First-principles data

Ru–CH3 bond cleavage in adsorbed Ru(CH3), giving Ru* + CH3*, on Ru(0001) | RPBE//rev-vdW-DF2 (remark: this method puts whole depositions too far uphill) | ΔE_rxn (species adsorbed separately) 0.27 eV
elementary step *SiN → *N + *Si on Mo(110) | RPBE//rev-vdW-DF2 (remark: not checked against measurements) | ΔE_rxn (species adsorbed separately) -0.49 eV
W(110) (clean surface), reaction [C3H7O]* + Hf(NMe2)4 → NMe2* + [C3H7O]Hf(NMe2)3 (Hf(NMe2)4 = tetrakis(dimethylamido)hafnium) at a full inhibitor layer of isopropanol (bound by iPrOH → C3H7O* + ½ H2; 4.0 per nm²), less one molecule per cell,, 1.48 nm² supercell | rev-vdW-DF2//r²SCAN+rVV10 (remark: not checked against measurements) | reaction energy before product desorption, relative to the separated reactants -0.47 eV | reaction energy from the separated reactants to the separated products -0.17 eV
amorphous SiO2 surface with an OH density of 4.1 nm⁻², reaction O-H* + HfCp(NMe2)3 → O-Hf(C5H5)(NMe2)2* + HNMe2 (HfCp(NMe2)3 = (cyclopentadienyl)tris(dimethylamido)hafnium) at a full inhibitor layer of pivalic acid (bound by tBuCOOH + OH* → C5H9O2* + H2O; 2.8 per nm²), less one molecule per cell,, 1.45 nm² supercell | ωB97M-V//r²SCAN+rVV10 (remark: not checked against measurements; one patch of a glass that a learned potential made; the separated products may be too high; the slab has a lower form) | reaction energy from the separated reactants to the separated products -0.96 eV